rev-vdW-DF2//r2SCAN+rVV10 predicts that HfCl4 adsorbed on a full inhibitor layer of 1-hexyne (bound by BuCCH + OH* → C6H9* + H2O; 5.0 per nm²), less one molecule per cell, on amorphous HfO$_2$ surface with an OH density of 6.7 nm⁻² (1.19 nm² cell) (remark: not checked against measurements; it binds more strongly between the inhibitors; one patch of a glass that a learned potential made) has a molecular adsorption energy (negative if bound) of -0.51 eV.
transition-state theory on r2SCAN+rVV10 predicts that the reaction C3H9Si* → CH3* + C2H6Si* at a full inhibitor layer of (dimethylamino)trimethylsilane (bound by SiMe3(NMe2) → SiC3H9* + C2H6N*; 1.1 per nm²) on (0001)-oriented Ru with a (2×2) superstructure of hcp-bound O (one O per four surface Ru atoms) (1.76 nm² cell) (remark: this method missed its lab check on layers' densities and losses; the products may lie far above their lowest places; with estimated vibrations) has a log10 of the reverse rate constant in s⁻¹ (250 °C) of 11.3.